First-principles data

We ran HSE06@PBE on a two-dimensional (2D) nanosheet of In$_4$SSe$_3$ [No. 12] (2 layers) and found that its computed smallest direct gap is 1.869 eV.

We ran DFT-PBE on the point defect P$_\text{O}$ (site 3 of 4) in monoclinic CsHO$_4$S (1 in 16) and found that its lattice parameter a is 8.538 Å, its cell parameter along the b axis is 6.169 Å, its c is 11.54 Å, its average nearest-neighbor distance at the 2-coordinate dopant site is 2.087 Å and its volume change per atom is 7.919 %.

We ran DFT-PBEsol on an AsNaSr(10$\bar{1}$0) slab [No. 189] (20.2 Å film) and found that its surface energy γ is 0.72 J/m2.

We ran DFT (r2SCAN) on Ni3AgIn8 [P422] and found that its density of electronic states g(E) within roughly 0.4 eV on either side of the Fermi level is 0.459 states/eV per atom and its enthalpy of mixing ΔH$_{mix}$ from the I4/mcm end members AgIn$_2$ and NiIn$_2$ is 22.74 meV per atom.

We ran DFT-PBEsol on the (010) surface of Al4PAs2Sb [Cm] (4.1 Å film) and found that its ionisation energy is 5.60 eV.

We ran DFT-PBE on a (001)-cut slab of SeTi (about 9 Å thick, with B for the outermost Se) and found that its average nearest-neighbor distance is 2.415 Å, its separation of the outermost nuclei along the surface normal is 7.259 Å and its distance from a substituted site to the nearest host atom in the film is 2.252 Å.

We ran rev-vdW-DF2 on a neutral W vacancy (next to 6 Se) in W2SSe3 [P-3m1] (36-atom cell) and found that its average displacement of first-nearest-neighbor atoms away from the defect site is -0.037 Å and its maximum change in position of a host atom is 0.047 Å.

When a Hf$_3$O$_8$Si(100) slab [No. 65] (9.9 Å film) is calculated with BLYP, the ionisation energy is 6.20 eV.

When the point defect V$_\text{As}^{×}$ in AsI$_2$Sr$_2$Tl [No. 187] (under +0.75% of biaxial strain in the (0001) plane (on the ordered crystal's own axes), 24-atom cell) is calculated with DFT-PBE (remark: doubtful), the total spin moment m$_s$ of the cell is 1 Bohr magnetons.

We ran DFT-PBEsol on a δ-NW(11$\bar{2}$0) slab (10.0 Å film) and found that its Fermi-level density of states is 0.354 states/eV per atom.

When BiCl$_4$Tl [No. 65] is calculated with DFT (LDA) (remark: doubtful: it includes the strain energy of another functional's geometry), the E$_f$ is -1.14 eV per atom.

When the point defect V$_\text{N}^{×}$ (site 5 of 6) in Hf$_2$N$_6$Nb$_3$Ti [No. 156] (48-atom cell) is calculated with DFT (r2SCAN), the average displacement of first-nearest-neighbor atoms away from the defect site is 0.011 Å and the maximum change in position of a host atom is 0.083 Å.

We ran PBEsol+D3(BJ) on rock-salt MgS [Fm-3m] and found that its one-third of the trace of the high-frequency dielectric tensor is 5.539. In experiments on it, the electronic permittivity is 5.1 (rock salt).

We ran GFN1-xTB (tight binding) on Mo$_2$NbS$_8$W [No. 25] and found that its K$_0$ is 55 GPa.

When Fe$_2$GaN [No. 4] is calculated with DFT-PBE, the computed E$_g$ is 0.00 eV.

We ran DFT (LDA) on an Al$_5$IrNi$_2$Ru$_2$(110) slab [No. 99] (8.4 Å film) and found that its computed E$_g$ is 0.00 eV.